Computed values

## ScIn3O6 (R-3)
PBEsol results
theoretical bandgap: 1.74 eV

## epsilon-FeSi (P213)
PBE results
remark: doubtful: the gap is so narrow that the bands may be crossed or inverted
theoretical bandgap: 0.14 eV
lab value: band gap = 0.05 eV (B20, at low temperature, approximate)